## bare TiN(100) slab, reaction [C4H9S]* + Mo(MeCp)(CO)2(NO) → [C4H9S]Mo(MeCp)(CO)(NO)* + CO (Mo(MeCp)(CO)2(NO) = dicarbonyl(methylcyclopentadienyl)(nitrosyl)molybdenum) at a full inhibitor layer of butanethiol (bound by BuSH → C4H9S* + ½ H2; 5.6 per nm²), 1.78 nm² surface unit cell
rev-vdW-DF2//r2SCAN+rVV10 results
remark: not checked against measurements; from a constrained structure, not a true saddle; the reference layer relaxed to a lower form
surface reaction barrier starting from the adsorbed state: 4.68 eV

## aminated (001) facet of monoclinic HfO2 with bridge sites occupied by NH2 at 3.8 groups/nm² and OH at 3.8 groups/nm², reaction C4H9S* + H* → BuSH at a full inhibitor layer of butanethiol (bound by BuSH + NH2* → C4H9S* + NH3; 3.8 per nm²), 1.06 nm² surface unit cell
optB88-vdW//r2SCAN+rVV10 results
remark: r2SCAN+rVV10 missed its lab check on layers' densities and losses; a lower path may exist; the slab has a lower form
kinetic barrier: 0.93 eV